Calculated properties

Q: What does BEEF-vdW on rev-vdW-DF2 geometries give for an ordered monolayer of the alcohol C12H26O (R-OH → RO* + ½ H2, R = dodecyl) on bare Cu(111) (3.64 molecules per nm², 1 per cell) (remark: not checked against measurements)?
A: The energy change per molecule on reaction of the gas with the uncoated surface (negative if energy is released) is -0.81 eV and the work function of the bare surface is 4.99 eV.

Task: estimate the BEEF-vdW on rev-vdW-DF2 geometries result for an ordered monolayer of the amine C12H27N (R-NH2 → RNH2*, R = dodecyl) on bare TiN(100) (3.2 molecules per nm², 2 per cell) (remark: not checked against measurements).
Answer: energy change per molecule on reaction of the gas with the uncoated surface (negative if energy is released) -1.31 eV and work function of the bare surface 3.14 eV

Q: What does BEEF-vdW on rev-vdW-DF2 geometries give for an ordered monolayer of the phosphonic acid C11H26NO3P (R-PO(OH)2 → RPO3H* + ½ H2, R = 11-aminoundecyl) on pristine Ru(0001) (4.54 × 10¹⁴ molecules/cm², 2 per cell) (remark: not checked against measurements)?
A: The energy change per molecule on reaction of the gas with the uncoated surface (negative if energy is released) is -2.16 eV and the work function of the bare surface is 5.23 eV.

Q: What does r2SCAN+rVV10 on rev-vdW-DF2 geometries give for an ordered monolayer of the amine C6H7N (R-NH2 → RNH2*, R = phenyl) on bare Mo(110) (3.58 molecules per nm², 1 per cell) (remark: not checked against measurements)?
A: The energy change per molecule on reaction of the gas with the uncoated surface (negative if energy is released) is -1.65 eV and the work function of the bare surface is 4.76 eV.

Task: estimate the BEEF-vdW on rev-vdW-DF2 geometries result for an ordered monolayer of the amine C18H39N (R-NH2 → RNH2*, R = octadecyl) on pristine Co(0001) (4.76 × 10¹⁴ molecules/cm², 1 per cell) (remark: not checked against measurements).
Answer: energy change per molecule on reaction of the gas with the uncoated surface (negative if energy is released) -1.52 eV and work function of the bare surface 5.14 eV

Q: What does optB88-vdW on rev-vdW-DF2 geometries give for an ordered monolayer of the thiol C11H24S (R-SH → RS* + ½ H2, R = undecyl) on pristine Au(111) (4.58 × 10¹⁴ molecules/cm², 1 per cell) (remark: not checked against measurements; without the metal adatoms that real thiolates bind; without the herringbone reconstruction)?
A: The energy change per molecule on reaction of the gas with the uncoated surface (negative if energy is released) is -1.78 eV.

Q: What does r2SCAN+rVV10 on rev-vdW-DF2 geometries give for an ordered monolayer of the sulfonic acid C8H18O3S (R-SO3H → RSO3* + H*, R = octyl, H* on a surface anion) on bare (0001)-oriented α-Al2O3 substrate (2.56 × 10¹⁴ molecules/cm², 1 per cell) (remark: not checked against measurements)?
A: The energy change per molecule on reaction of the gas with the uncoated surface (negative if energy is released) is -3.50 eV.

Q: What does r2SCAN+rVV10 on rev-vdW-DF2 geometries give for an ordered monolayer of the alkene C10H20 (Si-H* + R-CH=CH2 → Si-CH2CH2R*, R = octyl) on H–Si(111) (one H on each surface Si) (3.13 × 10¹⁴ molecules/cm², 2 per cell) (remark: not checked against measurements)?
A: The energy change per molecule on reaction of the gas with the uncoated surface (negative if energy is released) is -1.98 eV.

Task: estimate the rev-vdW-DF2 result for an ordered monolayer of the phosphonic acid C10H6F17O3P (R-PO(OH)2 → RPO3H* + H*, R = 1H,1H,2H,2H-perfluorodecyl, H* on a surface anion) on bare Cu2O(111) (1.61 molecules per nm², 1 per cell) (remark: not checked against measurements; a non-stoichiometric surface may be more stable; protons moved, so the layer isn't quite the equation's product; includes a rearrangement of the surface).
Answer: energy change per molecule on reaction of the gas with the uncoated surface (negative if energy is released) -2.73 eV and energy change per unit area on reaction of the gas with the uncoated surface (negative if energy is released) -4.4 eV/nm²

Task: estimate the r2SCAN+rVV10 on rev-vdW-DF2 geometries result for an ordered monolayer of the alcohol C4H10O (R-OH → RO* + ½ H2, R = butyl) on pristine W(110) (4.72 × 10¹⁴ molecules/cm², 1 per cell) (remark: not checked against measurements).
Answer: energy change per molecule on reaction of the gas with the uncoated surface (negative if energy is released) -1.80 eV and work function of the bare surface 5.02 eV

Q: What does rev-vdW-DF2 give for an ordered monolayer of the phosphonic acid C8H19O3P (R-PO(OH)2 → RPO3H* + H*, R = octyl, H* on a surface anion) on bare wurtzite ZnO(10-10) (2.98 molecules per nm², 1 per cell) (remark: not checked against measurements)?
A: The energy change per molecule on reaction of the gas with the uncoated surface (negative if energy is released) is -3.78 eV and the energy change per unit area on reaction of the gas with the uncoated surface (negative if energy is released) is -11.3 eV/nm².

Task: estimate the r2SCAN+rVV10 on rev-vdW-DF2 geometries result for an ordered monolayer of the thiol C11H24OS (R-SH → RS* + H*, R = 11-hydroxyundecyl, H* on a surface anion) on clean (101) facet of anatase-phase TiO2 (2.58 × 10¹⁴ molecules/cm², 1 per cell) (remark: not checked against measurements; protons moved, so the layer isn't quite the equation's product).
Answer: energy change per molecule on reaction of the gas with the uncoated surface (negative if energy is released) -1.83 eV